With DFT-r2SCAN, we obtain for the arsenic-selenium pair (AsSi–SeSi) in Si-I (net spin moment: 0 μB for charge +1, 1 μB for charge 0) (remark: depends on the cell's size; such values missed their lab check) a relaxation energy (charge +1, from the geometry of charge 0) of 0.03 eV, a Huang Rhys factor (charge +1, from the geometry of charge 0) of 1.1, an effective phonon energy (charge +1, along the +1/0 configuration coordinate) of 25 meV, a relaxation energy (charge 0, from the geometry of charge +1) of 0.03 eV, a Huang Rhys factor (charge 0, from the geometry of charge +1) of 1.1 and an effective phonon energy (charge 0, along the +1/0 configuration coordinate) of 25 meV.
With transition-state theory with Eckart tunneling on ωB97M-V//ωB97X-D3(BJ), we obtain for the gas-phase ligand exchange Zn(CH3)2 + Si2H6 → ZnH(CH3) + CH3SiH2SiH3 (remark: not checked against measurements) a log10 of the reaction probability per collision (100 °C, high-pressure limit) of -24.8, a log10 of the reaction probability per collision (200 °C, high-pressure limit) of -20.5, a log10 of the reaction probability per collision (300 °C, high-pressure limit) of -17.8 and a log10 of the reaction probability per collision (400 °C, high-pressure limit) of -15.8.
With r²SCAN+rVV10//rev-vdW-DF2, we obtain for CH3CH adsorbed on Al-terminated RuAl(100) (remark: the same calculation in rev-vdW-DF2 missed its lab check) a formation energy (against CH4(g) and H2(g)) of 2.16 eV.
With r²SCAN+rVV10//rev-vdW-DF2, we obtain for the reaction CH3C(C)O* + O* → CH2C(C)O* + OH* on the Ru(10-15) surface (remark: the same calculation in rev-vdW-DF2 missed its lab check) an activation barrier from the separately adsorbed reactants of 1.40 eV.
With optB88-vdW//rev-vdW-DF2, we obtain for the reaction IrF6(g) + 3 H2O(g) → Ir(s) + 3/2 O2(g) + 6 HF(g) (remark: this method missed its lab check, putting depositions too far uphill) an electronic reaction energy of 1.56 eV, a reaction free energy with each gas at 1 bar (200 °C) of -0.95 eV, a reaction free energy with each gas at 1 bar (300 °C) of -1.43 eV and a reaction free energy with each gas at 1 bar (400 °C) of -1.92 eV.
Calculations on the reactant complex of the gas-phase oxidative addition Ir(C2H4)(acac) + NH3 → IrH(C2H4)(acac)(NH2) (singlet; acac: acetylacetonate) with ωB97M-V//ωB97X-D3(BJ) (remark: not checked against measurements) yield an enthalpy at 298 K relative to the separated reactants of -178.9 kJ/mol.
With HSE06 (relaxed in HSE06), we obtain for oxygen vacancy (V_O) in amorphous indium zinc oxide with In:Zn = 1:5 (structure 1, 150 atoms per cell) (remark: a learned potential made the glass; not checked against measurements; corrected for the glass's own relaxation) a long-range migration barrier from the deepest site (charge +2) of 1.14 eV.
Calculations on the reaction Ti(N(CH3)2)2Cl2(g) + 11/3 Al(CH3)3(g) + 9/2 H2(g) → Al3Ti(s) + 2/3 AlCl3(g) + 2 CH3NCH2(g) + 11 CH4(g) with RPBE//rev-vdW-DF2 (remark: this method missed its lab check, putting depositions too far uphill) yield an electronic reaction energy of -5.61 eV, a reaction free energy with each gas at 1 bar (200 °C) of -6.74 eV, a reaction free energy with each gas at 1 bar (300 °C) of -7.09 eV and a reaction free energy with each gas at 1 bar (400 °C) of -7.41 eV.
With DFT-PBEsol, we obtain for ZrO2 (Pca2₁) doped with Ge at 6.25% of the cation sublattice ((001) film with ε_xx = ε_yy = 0% in the film plane, one Zr30Ge2O64 SQS supercell, all polar units switched together via the tetragonal phase) (remark: the same calculation in r2SCAN+rVV10 missed its lab check; real films switch at far lower fields) an intrinsic coercive field from the path's steepest slope (forward) of 7.4 MV/cm and an intrinsic coercive field from the path's steepest slope (backward) of 6.1 MV/cm.
Calculations on the oxygen-fluorine pair (O_{N}–F_{i}) in wurtzite GaN in P63mc (charge 0, atom: Ga with 1 F at 1.89 Å and 3 N at 1.91 to 1.93 Å, 1.9 Å from the defect) with DFT-r2SCAN yield a Bader charge of Ga (ground state) of 1.68 e and a change in the Bader charge of Ga (from the perfect crystal) of 0.07 e.
Calculations on [In(H2O)6]³⁺(aq) + C3H3N2⁻(aq) ⇌ [In(C3H4N2)(OH)(H2O)4]²⁺(aq) + H2O (ligand, in any protonation state: pyrazole) with ωB97M-V/SMD//B3LYP-D4 with 12 explicit outer waters (remark: this method missed its lab check; the method's mean absolute error on like measurements is 1.8 log units; a structure keeps a stray imaginary mode) yield a log10 of the binding constant at 25 °C of 14.4 and a standard Gibbs energy of reaction at 25 °C of -82.4 kJ/mol.
Calculations on the indium-vacancy pair (InHf–VO) in monoclinic HfO2 (charge 0, spin 1/2, on the O site with 3 Hf at a mean 2.08 Å, about C1 symmetry, nucleus: O with 3 Hf at 2.14 to 2.21 Å and 1 In at 2.19 Å, 2.19 Å from the atom with the most spin) with PBEsol on HSE06 geometries (remark: this charge is never the stable one) yield an isotropic ¹⁷O hyperfine coupling a of -33.9 MHz, an axial ¹⁷O hyperfine coupling b (A∥ = a + 2b) of -5.78 MHz, a quadrupole coupling eQVzz/h of ¹⁷O of -1.54 MHz and a net spin on the atom (in its Voronoi cell) of 0.044 electrons.
Calculations on a pair of neutral Cl and Zn atoms in vacuum (most stable electronic state found, plus sign indicates excess positive charge on the Zn side) with scalar-relativistic r²SCAN yield a dipole moment (0.5 Å apart) of -2.85 D, a dipole moment (0.6 Å apart) of -4.03 D, a dipole moment (0.7 Å apart) of -0.01 D, a dipole moment (0.8 Å apart) of -0.49 D, a dipole moment (0.9 Å apart) of -0.49 D and a dipole moment (1 Å apart) of -0.44 D.
With one-shot HSE06 on r²SCAN+rVV10 orbitals and geometries, we obtain for an isolated slab of 5 cation layers cleaved from bulk Fm-3m fluorite CeO2 parallel to (100) (clean surface) (remark: not checked against measurements; one-shot gaps come out too wide in this compound; the k-mesh can miss a band edge) an electron affinity (from the bulk band edge, mean of both faces) of 3.67 eV.
Calculations on polar orthorhombic (Pca21) Hf0.5Zr0.5O2 with Ge on 6.25% of the cation sites (clamped to the polar phase's (111) plane at +2% biaxial strain, in its own lowest orientation, one quasi-random Hf15Zr15Ge2O64 cell) with DFT (LDA) (remark: not checked against measurements) yield a shortest edge of the pseudocubic cell of 5.009 Å, a middle edge of the pseudocubic cell of 5.025 Å and a longest edge of the pseudocubic cell of 5.265 Å.
Calculations on the vacancy-vacancy pair (VN–VSi) in sinoite (Si2N2O) (charge +1, spin 1, about C1 symmetry, nucleus: Si with 1 O at 1.61 Å and 3 N at 1.70 to 1.95 Å, 6.61 Å from the atom with the most spin) with PBEsol on HSE06 geometries yield a net spin on the atom (in its Voronoi cell) of 0.014 electrons.
With r²SCAN+rVV10, we obtain for Lu-substituted Al0.67Sc0.33N in the zinc blende structure, with a Lu cation site fraction of 2.08% (no applied stress, one SQS realization with cell contents Al31Sc16LuN48) an effective coordination number of Al of 4.0, a mean bond length of Al of 1.913 Å, an effective coordination number of Sc of 4.0, a mean bond length of Sc of 2.074 Å, an effective coordination number of Lu of 4.0 and a mean bond length of Lu of 2.138 Å.
Calculations on an H atom (neighbours Ga at 1.58 Å (which has 4 O), Zn at 2.09 Å (4 O); nearest O at 2.66 and 2.70 Å) at an O vacancy holding one H (charge 0; as H on metal; the missing O was bonded to 1 Ga and 3 Zn; nearest metals Zn at 1.4 Å, Ga at 1.8 Å, Ga at 3.2 Å, Zn at 3.4 Å and Ga at 3.6 Å) in amorphous In-Ga-Zn oxide (In:Ga:Zn = 1:3:2) with DFT-r2SCAN (remark: a learned potential made the glass; this form is never the stable one in HSE06) yield a net s spin on the atom (in its PAW sphere) of 0.000 electrons.
Calculations on a 5-atom Sb cluster on bare tetragonal W2N(001), of the β-Mo2N type (unreacted with the surface) with r²SCAN+rVV10 (remark: this method missed its lab check; the slab's magnetism may be an artefact; the surface is metastable, as it has a lower form) yield an energy of the heaped or upright form less the flat-lying form of 4.18 eV.
Calculations on XeF2/fluorinated w-ZnO(10-10) (11.9 F nm⁻²) (adsorbed as the whole molecule, 0.75 per square nanometre) with r²SCAN+rVV10 (remark: not checked against measurements; the surface is metastable, as it has a lower form; at best metastable, as a reacted form is lower in r2SCAN+rVV10) yield an adsorption energy (negative if bound) of -0.78 eV.
With rev-vdW-DF2//r²SCAN+rVV10, we obtain for the reaction butanal → C4H7O* + H* (by C-H scission, on the surface's metal atoms) on bare TiN(100) (1.16 nm² cell) (remark: r2SCAN+rVV10 missed its lab check on barriers) an activation barrier (from the adsorbed state) of 1.04 eV and a transition-state energy (relative to the separated reactants) of -0.15 eV.
With B2GP-PLYP-D3(BJ)//ωB97X-D3(BJ), we obtain for Cl⁻ production by DEA to gas-phase HfH2Cl2 with HfH2Cl as the neutral fragment (remark: not checked against measurements) a thermochemical threshold energy at 0 K of 2.04 eV.
With ωB97X-D3(BJ), we obtain for gaseous SiCl3(OAc)⁻ (doublet, anion of: (acetato)trichlorosilane) a Hirshfeld charge on the Si atom of 0.35 e, a least positive Hirshfeld charge on one Cl atom of -0.29 e, a most positive Hirshfeld charge on one Cl atom of -0.22 e, a Hirshfeld charge on the acetato ligand of -0.62 e, a Hirshfeld spin population on the Si atom of 0.04 and a lowest Hirshfeld spin population on one Cl atom of 0.00.
Calculations on the gas-phase ion-pair formation e⁻ + VO(OiPr) → VO⁻ + OiPr⁺ (rearranged) + e⁻ with PBE0-D3(BJ)//ωB97X-D3(BJ) (remark: not checked against measurements) yield a thermochemical threshold energy at 0 K of 8.52 eV.